rhombohedral AlBiO₃ (R3c, #161), Pt substituting for Al (Pt(Al)), site fraction 1/8 | DFT (r2SCAN) | lattice constant a: 5.437 angstrom | unit-cell edge length c: 13.43 angstrom | average of the 6 shortest interatomic distances from the doping site: 2.097 angstrom | change in cell volume per atom: 2.984 %
Cl₄Cu₂KLi (I222, #23) | DFT (PBEsol) | V/N: 23.1 Å³ per atom
As (P-3m1), sheet, 1 layer | HSE06+D3(BJ) | electron affinity: 3.59 eV
LaO₄Sb (C2/c, #15) | DFT (PBEsol) | CBM effective mass: 0.44 m_e
(11-20)-oriented N₄Nb₃V surface (P3m1, #156), 6.2 Å thick film | PET-OMAD-S (machine-learned potential) | γ_surf: 1.36 J m-2
Zn3SbI3 (Pm), neutral Zn interstitial, 28-atom cell | DFT (r2SCAN) | computed maximum gap around the Fermi energy: 1.774 eV | computed ε(lowest unoccupied) − ε(highest occupied): 1.774 eV
B2 NiAl (Pm-3m), Cu substituting for Al, 1 in 16 | DFT (r2SCAN) | lattice constant a: 2.858 angstrom | average of the 8 shortest interatomic distances from the doping site: 2.501 angstrom | change in cell volume per atom: -0.557 %
Fe₂Si (P-3m1, #164), Pb substituting for Si (Pb(Si)), site fraction 1/12 | DFT (r2SCAN) (remark: doubtful) | substitution energy E_sub: 3.89 eV